compound	symmetry	system	functional	result
tetragonal MoPt7	I4/mmm	-	LDA (VWN)	DOS within ~0.4 eV of EF 1.138 states/eV per atom
MnAg3Se4	I-42m	Fe substituting for Mn, 1 in 4	PBEsol	DOS within ~0.4 eV of EF 0.511 states/eV per atom; DOS spin polarization near EF 42.75 %; total magnetization of the cell 9.315 μ_B; max. atomic spin moment ms 2.618 μ_B
hexagonal Co2P	P-62m	gold substitutional on cobalt (AuCo) (4-fold site), 1 in 18	optB88-vdW	DOS within ~0.4 eV of EF 0.893 states/eV per atom; DOS spin polarization near EF -32.64 %; total magnetization of the cell 6.231 μ_B; max. atomic spin moment ms 0.864 μ_B
cubic FrCrN2	Fd-3m	molybdenum substitutional on chromium (MoCr), 1 in 8	r2SCAN	DOS within ~0.4 eV of EF 0.408 states/eV per atom
trigonal Mg6PtGa2	P31m	lead substitutional on magnesium (PbMg) (13-fold site), 1 in 36	rev-vdW-DF2	DOS within ~0.4 eV of EF 0.343 states/eV per atom
monoclinic FeCoNiB3	Cm	-	PBEsol	DOS within ~0.4 eV of EF 0.468 states/eV per atom; DOS spin polarization near EF -3.05 %; max. atomic spin moment ms 0.627 μ_B
triclinic Ru3Ir2Cu2Al3	P-1	neutral missing ruthenium atom (VRu) (8-fold site), 30-atom cell	vdW-DF3-opt2	DOS within ~0.4 eV of EF 0.856 states/eV per atom
tetragonal CsCu4S3	P4/mmm	neutral oxygen interstitial (O_i), 32-atom cell	r2SCAN	DOS within ~0.4 eV of EF 0.482 states/eV per atom
tetragonal Pt2CuAl	P4/mmm	silicon substitutional on aluminum (SiAl), 25% Si	LDA+SOC	DOS within ~0.4 eV of EF 0.234 states/eV per atom
LaCuIrGe2	I-4m2	Pd substituting for Ir, 1 in 5	r2SCAN	DOS within ~0.4 eV of EF 0.568 states/eV per atom
Ca2HfZrSb4	P2/m	neutral Hf-on-Zr antisite, 32-atom cell	SCAN+rVV10	DOS within ~0.4 eV of EF 0.228 states/eV per atom
Au3Cu2In	Cmmm	-	PBEsol	DOS within ~0.4 eV of EF 0.293 states/eV per atom